Calculated properties

| formula | symmetry | theory | result |
|---|---|---|---|
| SrPtSi3 | Fmm2 | r2SCAN | electronic DOS in a window of about ±0.4 eV centered on the Fermi energy 0.287 states/eV per atom; frequency of the highest optical mode at Γ in the computed cell 392.4 cm⁻¹ |
| hexagonal Mg$_2$LaCuP$_3$ | P6$_3$/mmc | WC | electronic DOS in a window of about ±0.4 eV centered on the Fermi energy 0.386 states/eV per atom |